Computed values

Within PBEsol, orthorhombic cupric telluride (relaxed using the r2SCAN functional, a the shortest axis and c the longest) (remark: without dispersion, so weakly bound layers or chains may lie too far apart; the lattice has imaginary phonons at 295 K in one or more functionals) is found to have a Fermi velocity averaged over the Fermi surface of 8.68 ×10⁵ m/s.
Within HSE06 + transition-state theory with r2SCAN prefactors, low-density a-InGaZnO4 (5.53 g/cm³) with interstitial H (averaged over sites) (remark: a learned potential made the glass; not checked against measurements) is found to have a log10 proton-transfer rate constant (s⁻¹) at 100 °C, O–H···O → O···H–O, lowest-barrier hop, q = +1 of 5.0, a log10 proton-transfer rate constant (s⁻¹) at 250 °C, O–H···O → O···H–O, lowest-barrier hop, q = +1 of 7.3 and a log10 proton-transfer rate constant (s⁻¹) at 400 °C, O–H···O → O···H–O, lowest-barrier hop, q = +1 of 8.4.
Within PBEsol, Ta_3/TiC(100) (clean surface) (without surface reaction) (remark: the same calculation in r2SCAN+rVV10 missed its lab check; rests on an intact structure that is metastable against reacting with the surface) is found to have an energy of the heaped or upright form less the flat-lying form of 3.36 eV.
Within ωB97M-V/SMD//B3LYP-D4, the splitting of the silicon model compound SiH(SiH3)(OH)-SiH3 at the Si-Si bond by the HF2⁻ anion in water (3 added explicit waters, c(etchant) = 1 mol/L, along the associative path) (remark: this method missed its lab check) is found to have a Gibbs free energy of activation ΔG‡ at 25 °C for the greatest climb from the reactants or any previously reached minimum of 61.0 kJ mol⁻¹, a log10 of the pseudo-first-order Eyring rate constant per bond in s⁻¹ at 25 °C and 1 mol/L etchant of 2.1 and a log10 of the dilute-limit bimolecular TST rate constant per bond in M⁻¹ s⁻¹ at 25 °C of 2.1.
Within ωB97M-V//ωB97X-D3(BJ), the gas-phase dissociation FeMe⁻ → Fe + CH3⁻ (remark: not checked against measurements) is found to have a reaction energy for dissociation at 0 K of 2.53 eV.
Within transition-state theory on rev-vdW-DF2//r2SCAN+rVV10, the reaction [C2H5S]* + HfCl4 → Cl* + [C2H5S]HfCl3* at a full inhibitor layer of diethyl sulfide (bound by Et2S → C2H5S* + C2H5*; 2.7 per nm²) on clean (110) surface of tungsten (surface cell area 1.48 nm², p = 10 Pa) (remark: not checked against measurements; an unconfirmed saddle; the product can fall back, so it assumes a further step that takes 1 s; the separated products may be too high; with estimated vibrations) is found to have a log10 of the net rate per site in s⁻¹ at 150 °C, for this reaction in the absence of competing ones of -9.9, a log10 of the net rate per site in s⁻¹ at 250 °C, for this reaction in the absence of competing ones of -10.7 and a log10 of the net rate per site in s⁻¹ at 350 °C, for this reaction in the absence of competing ones of -11.2.
The (C_{O}–V_{O}) defect complex in hafnium zirconate (Pc) (polar orthorhombic phase, Hf and Zr in alternate (001) planes, charge +3, spin 1/2, on the O site with 1 Hf and 2 Zr at a mean 2.11 Å and the O site with 2 Hf and 1 Zr at a mean 2.11 Å, about C1 symmetry, nucleus: Hf with 5 O at 2.05 to 2.11 Å and 1 C at 2.19 Å, 2.19 Å from the atom with the most spin) was studied in r2SCAN on HSE06 geometries, where its Voronoi atomic spin population ρ equals 0.042 electrons.
the intermediate in the aqueous cleavage of the Si-Cl bond of Si(OSiH3)2(OH)-Cl (a cluster model of SiO2 with leftover Cl) by acid hydrolysis with H3O⁺ (3 further explicit waters, etchant at 1 mol/L, associative path; at this point: adduct) was studied in B3LYP-D4/C-PCM, where its length of the Si–Cl bond to the leaving group equals 2.305 Å.
Interstitial B diffusion in nickel monoaluminide (Pm-3m) (highest-energy TS for 3D migration, B coordination: 4 Ni + 2 Al) was studied in r²SCAN, where its net Bader charge of boron equals -1.38 e and its B Bader volume equals 10.7 Å^3.
The O atom (of those within 4 Å) whose 1s level changes most at an O vacancy holding one H (charge -1; with two electrons trapped on metals) in amorphous In-Ga-Zn oxide (In:Ga:Zn = 1:1:4) was studied in LAK ΔSCF on r2SCAN geometries (remark: not checked against measurements; a learned potential made the glass; without the cell's charged background, about 0.2 eV higher per unit of positive charge; most sites may ionize in a larger cell; some sites include a lasting rearrangement of the glass; most sites are probably less stable than at charge +1), where its mean shift in O 1s core-electron binding energy (ΔCEBE) across 12 sites, measured from the oxygen average in the defect-free film equals -0.51 eV, its ΔBE(O 1s) relative to the O mean in the defect-free film (min of 12 sites) equals -1.47 eV and its XPS binding-energy shift of O 1s from the oxygen average in the defect-free film (highest value among 12 sites) equals 0.35 eV.
C adatom overlayer on Al/Rh-terminated RhAl(110) (slab cell with a surface area of 1.01 nm²) was studied in r2SCAN+rVV10//rev-vdW-DF2 (remark: not checked against measurements; the surface itself rearranges; at best metastable in rev-vdW-DF2; lies above a mixture of thinner and denser layers in rev-vdW-DF2), where its E_form per adsorbate (mean, 8.9 nm⁻², reference states CH4(g), H2(g)) equals 3.67 eV.
Within r2SCAN+rVV10, (111)-oriented bixbyite Y2O3 with 1.5 oxygen atoms per nm² of its clean surface exchanged for chlorine at 2 Cl per O (1.94 nm² slab cell) (remark: from a provisional projection) is found to have a ⟨ICOHP⟩ of intact Y–O back bonds, before modification, surface Y sites taking up 1 added Cl of -3.77 eV and a mean ICOHP per intact Y–O back bond in the modified surface, surface Y carrying 1 added Cl of -3.71 eV.
a single Cl-for-O substitution in an amorphous oxide with cation composition In:Ga:Zn = 1:3:2 (O site, original bond lengths Ga–O 1.85 Å, In–O 2.06 and 2.12 Å, Zn–O 2.47 Å) was studied in HSE06 (remark: a learned potential made the glass; not checked against measurements; one site in one model), where its reaction energy ΔE for V_O (charge 0) + ½Cl2 → filled site (charge +1) with EF at the conduction band minimum (negative if favourable) equals -0.64 eV and its reaction energy ΔE for V_O (charge +2) + ½Cl2 → filled site (charge +1) with EF at the conduction band minimum (negative if favourable) equals -1.82 eV.
the gas-phase dissociation Mg(NEtMe)(OH)⁻ → Mg(NEtMe) + OH⁻ was studied in ωB97M-V//ωB97X-D3(BJ) (remark: not checked against measurements), where its reaction energy for dissociation at 0 K equals 3.27 eV.
Within detailed balance with unit sticking on optB88-vdW//rev-vdW-DF2, H2 adsorbed on Al3Sc(111) exposing both Al and Sc atoms (remark: the same calculation in rev-vdW-DF2 missed its lab check on binding energies) is found to have a lg(k_des/s⁻¹) at T = 200 °C of 11.9, a lg(k_des/s⁻¹) at T = 300 °C of 12.2 and a lg(k_des/s⁻¹) at T = 400 °C of 12.4.
Within LAK on r2SCAN geometries, an O atom (bonded to 3 In and 1 Zn; 3.19 Å from the defect) at an O vacancy holding two H (charge 0; as two H on metals; the missing O was bonded to 1 In, 1 Ga and 2 Zn; nearest metals Zn at 2.0 Å, Zn at 2.0 Å, Ga at 2.5 Å, In at 2.8 Å and Zn at 3.1 Å) in amorphous In-Ga-Zn oxide (In:Ga:Zn = 2:1:2) (remark: such values missed their lab check; a learned potential made the glass; includes a lasting rearrangement of the glass; the sign means little, as η is near 1) is found to have an electric quadrupole coupling constant C_Q of the O-17 nucleus of -3.32 MHz.
Within rev-vdW-DF2, the band of the O-H stretch of hydrogen-bonded OH bonded to two Hf (2 modes per cell) at the reacting site before the step O-H* + WF6 → O-WF5* + HF on (-111) facet of monoclinic HfO2 hydroxylated to 2.3 terminal and 2.3 bridging OH sites per nm² (1.3 nm² per periodic cell) is found to have a ⟨d⟩ of the stretching bonds of 1.012 Å.
Within r²SCAN, elemental ruthenium (Fm-3m) (tensile axis ∥ [100], all other σij = 0) (remark: past the first instability in r2SCAN) is found to have a strain perpendicular to both the pulling direction and [010] at 22.5% axial extension of -4.9 %, a strain perpendicular to both the pulling direction and [010] at 25% axial extension of -5.4 %, a strain perpendicular to both the pulling direction and [010] at 27.5% axial extension of -5.8 % and a strain perpendicular to both the pulling direction and [010] at 30% axial extension of -6.3 %.
Within r2SCAN with spin–orbit coupling, L12 Pt3Sn (r2SCAN-optimized geometry) (remark: the lattice has imaginary phonons at 295 K in one or more functionals) is found to have a Fermi velocity averaged over the Fermi surface of 2.51 ×10⁵ m/s.
an Al atom inserted into amorphous Al2SiO5 (EF = (E_VBM + E_CBM)/2) was studied in r²SCAN (remark: not checked against measurements; a learned potential made the glass), where its thermodynamically stable charge state equals 3 e.
Within r²SCAN, B on Si's site next to interstitial C in 4H-SiC (P63mc) (4H polytype, charge +1, on the Si site with 4 C at 1.88 to 1.89 Å) is found to have a Si Bader charge (mean of 4 atoms, 3.1 Å from defect centre) of 2.75 e, a QTAIM charge of a single C atom 3.1 Å away from the defect centre of -2.73 e, a Si Bader charge (mean of 4 atoms, 3.2 Å from defect centre) of 2.74 e and a QTAIM charge of a single C atom 3.7 Å away from the defect centre of -2.73 e.
The reaction PH3(g) → PH2* + H* (dissociative adsorption) at two bonded surface atoms (bare Ge and bare Ge) on H-terminated Si(110) except at the reaction site (in-plane supercell area 1.25 nm²) was studied in transition-state theory on HSE06-D3(BJ)//r2SCAN+rVV10 with a CCSD(T) cluster correction (remark: r2SCAN+rVV10 missed its lab check on barriers), where its log10 of the number of barrier crossings per second per free site from the gas at 1 Torr, 400 °C equals 1.5, its log10 of the number of barrier crossings per second per free site from the gas at 1 Torr, 600 °C equals 1.7, its log10 of the number of barrier crossings per second per free site from the gas at 1 Torr, 800 °C equals 1.8, its log10 of the number of barrier crossings per second per free site from the gas at 1 Torr, 1000 °C equals 2.0, its log10[k(400 °C)/s⁻¹], starting from the adsorbed state equals 5.7 and its log10[k(600 °C)/s⁻¹], starting from the adsorbed state equals 7.3.
Within PBEsol, LuNiSn4 (Cmmm) (r2SCAN structure, axes a < c < b) is found to have an areal ballistic conductance for transport normal to the (001) plane of 0.428 ×10¹⁵ S/m², an areal ballistic conductance for transport normal to the (100) plane of 0.498 ×10¹⁵ S/m², an areal ballistic conductance for transport normal to the (010) plane of 0.202 ×10¹⁵ S/m², an areal ballistic conductance for transport normal to the (110) plane of 0.494 ×10¹⁵ S/m², an areal ballistic conductance for transport normal to the (101) plane of 0.456 ×10¹⁵ S/m² and an areal ballistic conductance for transport normal to the (011) plane of 0.425 ×10¹⁵ S/m².
In at the coincidence interface of Cu(111) with Ta-terminated trigonal Ta2N(0001) (most stable site, one solute atom per 0.72 nm², matched at 13:9 surface cells, rotated by 13.9°, Ta2N strained by -1.2% and -1.2%) was studied in r²SCAN (remark: an idealized interface, with no sites tried inside the Ta2N), where its distance between the indium solute and its closest copper neighbor equals 2.61 Å, its Q_Bader(In solute) equals 0.40 e and its V_Voronoi of the In solute equals 13.0 Å^3.